First-principles data

1. Fe2Pd7Pt2 (P-1): DFT (r2SCAN) resistivity–mean free path product along the worst axis 16.1 ×10⁻¹⁶ Ω m², transport spin polarization P_t 63 %